DFT results

Calculations on NbBGe2 (space group R3m) with PET-OMat-S (machine-learned potential) yield an elastic constant C11 of 180.8 GPa, an elastic constant C12 of 84.87 GPa, an elastic constant C13 of 54.61 GPa, an elastic constant C33 of 138.2 GPa and an elastic constant C44 of -114.4 GPa.

Calculations on Cu2SSe (space group P-6m2) with MACE-MPA-0 (machine-learned potential) yield an elastic constant C11 of 108.3 GPa, an elastic constant C12 of 94.27 GPa, an elastic constant C13 of 74.67 GPa, an elastic constant C33 of 109.7 GPa and an elastic constant C44 of -3.84 GPa.

Calculations on wurtzite AlSb (on the lattice of GaSb) with PBE (remark: doubtful) yield an elastic constant C11 of 92.82 GPa, an elastic constant C12 of 34.00 GPa, a Poisson's ratio (Hill average) of 0.263 and a longitudinal speed of sound in a polycrystal of 4.637 km/s. When unstrained AlSb (F-43m) is measured, the Poisson's ratio is 0.26 (polycrystal, 298 K) and the longitudinal speed of sound is 4.85 km/s (298 K).

With PET-OMat-S (machine-learned potential), we obtain for bcc Sn (space group Im-3m) an elastic constant C11 of 28.22 GPa, an elastic constant C12 of 38.19 GPa and an elastic constant C44 of 8.86 GPa.

Calculations on ZnSnO2 (space group P4mm) with PBE+D3(BJ) (remark: doubtful: the cell is unstable against strain in DFT) yield an elastic constant C11 of 90.59 GPa, an elastic constant C12 of 84.07 GPa, an elastic constant C13 of 9.24 GPa, an elastic constant C33 of 20.16 GPa and an elastic constant C44 of -5.25 GPa.

Calculations on Li4NBr (space group P-43m) with PET-OMat-S (machine-learned potential) (remark: doubtful: the cell is unstable against strain in DFT) yield an elastic constant C11 of 15.07 GPa, an elastic constant C12 of 17.76 GPa and an elastic constant C44 of 5.91 GPa.

Calculations on K2ScCuI6 (space group Fm-3m) with PET-OMat-S (machine-learned potential) yield an elastic constant C11 of 15.12 GPa, an elastic constant C12 of 23.16 GPa and an elastic constant C44 of 9.02 GPa.

Calculations on LiAg2Cd (space group Fm-3m) (on the lattice of MgAg2Cd) with MACE-MPA-0 (machine-learned potential) yield an elastic constant C11 of 41.63 GPa, an elastic constant C12 of 42.40 GPa and an elastic constant C44 of 30.05 GPa.

Calculations on SnAsBr (space group P3m1) with rVV10 (remark: doubtful: the cell is unstable against strain in DFT) yield an elastic constant C11 of 5.15 GPa, an elastic constant C12 of 82.61 GPa, an elastic constant C13 of 21.84 GPa, an elastic constant C33 of 33.81 GPa and an elastic constant C44 of -43.46 GPa.

Calculations on HfFe3 (space group R-3m) with PET-OMat-S (machine-learned potential) yield an elastic constant C11 of 69.34 GPa, an elastic constant C12 of 56.27 GPa, an elastic constant C13 of 73.32 GPa, an elastic constant C33 of 150.9 GPa and an elastic constant C44 of -16.35 GPa.

Calculations on Ag3HBr2 (space group P-3m1) with RPBE (remark: doubtful: the cell is unstable against strain in DFT) yield an elastic constant C11 of 35.38 GPa, an elastic constant C12 of 42.53 GPa, an elastic constant C13 of 35.52 GPa, an elastic constant C33 of 76.48 GPa and an elastic constant C44 of 13.05 GPa.

With PET-OMat-S (machine-learned potential), we obtain for alpha-Mg3Sb2 (on the lattice of Mg3Bi2) an elastic constant C11 of 53.25 GPa, an elastic constant C12 of 27.33 GPa, an elastic constant C13 of 12.67 GPa, an elastic constant C33 of 52.20 GPa and an elastic constant C44 of 3.94 GPa.